{"compound": "Pb4SnS4Se", "space_group": "R3m", "method": "SevenNet-l3i5 (machine-learned potential)", "elastic constant C44 [GPa]": 33.95, "Poisson's ratio (Hill average)": 0.305, "longitudinal speed of sound in a polycrystal [km/s]": 3.400, "transverse speed of sound in a polycrystal [km/s]": 1.801, "elastic Debye temperature [K]": 199.1}
{"compound": "InAl2BAs4", "space_group": "P3m1, no. 156", "method": "GFN1-xTB (tight binding)", "remark": "without LO-TO splitting", "highest zone-center phonon frequency [cm⁻¹]": 585}
{"compound": "TaRu3RhAl3", "space_group": "Amm2", "method": "r²SCAN", "electron-phonon coupling constant λ": 0.163, "electrons' mean free path at 300 K [nm]": 16.82}
{"compound": "Cs2Mg2Si2O7", "space_group": "P-31m, no. 162", "method": "PBEsol", "lowest optical phonon at the zone centre (negative if imaginary) [cm⁻¹]": 52.19, "mean electronic relative permittivity": 3.489, "long-wavelength refractive index (mean over directions)": 1.868, "birefringence (extraordinary less ordinary index)": -0.010}
{"compound": "Ga3Al2AsBi4", "space_group": "Imm2, no. 44", "system": "on the lattice of Ga3Al2AsSb4", "method": "PET-OMat-S (machine-learned potential)", "remark": "without LO-TO splitting", "highest zone-center phonon frequency [cm⁻¹]": 323}
{"compound": "CaAg3Al2", "space_group": "Cmmm, no. 65", "method": "r2SCAN+D3(BJ)-ATM", "volume [Å³ per atom]": 19.2}
{"compound": "Ru2Co2PtNi", "space_group": "P4/mmm, no. 123", "method": "HSEsol", "density of states within about 0.2 eV of the Fermi level [states/eV per atom]": 0.475, "spin polarisation near the Fermi level [%]": -11.08, "largest spin moment on one atom [μB]": 2.374}
{"compound": "Te5Se3O16", "space_group": "Pm, no. 6", "method": "r2SCAN+D4", "remark": "doubtful: the cell and its end members may not have kept one structure", "energy of mixing from SeO2 and TeO2 in the P42/mbc structure [meV/atom]": -6.107}
{"compound": "Zn3Ge", "space_group": "Pm-3m, no. 221", "system": "on the lattice of Cu3Ge", "method": "HSE06", "density of states within about 0.2 eV of the Fermi level [states/eV per atom]": 0.223, "mean Fermi velocity [10⁵ m/s]": 16.09}
{"compound": "HfNb5Pd2", "space_group": "Immm, no. 71", "method": "r²SCAN", "mean distance from Hf to its 14 nearest neighbours [Å]": 3.087}
{"compound": "ordered CuIn0.5Al0.5S2", "space_group": "I-42m, no. 121", "method": "PBEsol", "remark": "doubtful", "static dielectric constant": 10.9}
{"compound": "BaCaAg2As2", "space_group": "P-3m1", "method": "optB88-vdW", "remark": "without LO-TO splitting", "highest zone-center phonon frequency [cm⁻¹]": 192}